{"formula": "ScRh3In2", "sg": "Cmmm", "xc": "r2SCAN meta-GGA", "Sc 3d orbital occupancy per atom": 1.7, "E_F-referenced center of mass of the occupied Sc 3d partial DOS [eV]": -2.74, "Rh 4d orbital occupancy per atom": 8.5, "E_F-referenced center of mass of the occupied Rh 4d partial DOS [eV]": -2.51, "In 5s orbital occupancy per atom": 1.0, "E_F-referenced center of mass of the occupied In 5s partial DOS [eV]": -6.79}